First-principles data

ZnN2H4Se (P21), Cd substituting for Zn, 1 in 4 by GGA-PBEsol -> energy of substitution 0.4 eV